With MACE-MPA-0 (machine-learned potential), we obtain for La2CuAgGe2 (P-6m2) an E_f of -0.65 eV/atom.

Calculations on BeAg2SnS4 (I-4) with optB88-vdW yield an E_f of -0.58 eV/atom.